Simulation summary

1. gaseous VO(OiPr)2, name: diisopropoxooxovanadium: ωB97X-D3(BJ) q_Hirshfeld(V) 0.58 e, Hirshfeld partial charge on the terminal oxygen bound to the central vanadium -0.36 e, Hirshfeld charge on each isopropoxo ligand -0.11 e, Hirshfeld ρ_s(V) 1.02, Hirshfeld ρ_s of the terminal O at the central V -0.03, Hirshfeld spin population on each isopropoxo ligand 0.01
2. gaseous V(OMe)⁻, quartet, anion of: methoxovanadium: ωB97X-D3(BJ) q_Hirshfeld(V) -0.58 e, net Hirshfeld charge on the methoxide ligand -0.41 e, Hirshfeld ρ_s(V) 2.97, Hirshfeld spin density on the methoxy group 0.03
3. gaseous VF5, name: vanadium pentafluoride: ωB97X-D3(BJ) q_Hirshfeld(V) 0.77 e, minimum Hirshfeld charge on a single F atom -0.18 e, most positive fluorine Hirshfeld atomic charge -0.13 e
4. gaseous V(SH)4, name: tetrakis(sulfanyl)vanadium: ωB97X-D3(BJ) q_Hirshfeld(V) 0.22 e, stockholder (Hirshfeld) charge on each SH fragment -0.05 e, Hirshfeld ρ_s(V) 1.04, Hirshfeld spin population on each sulfanyl ligand -0.01
5. gaseous VOCl⁻, quartet, anion of: chlorooxovanadium: ωB97X-D3(BJ) q_Hirshfeld(V) -0.04 e, q_Hirshfeld(O) -0.53 e, q_Hirshfeld(Cl) -0.43 e, Hirshfeld ρ_s(V) 3.04, Hirshfeld ρ_s(O) -0.09, Hirshfeld ρ_s(Cl) 0.04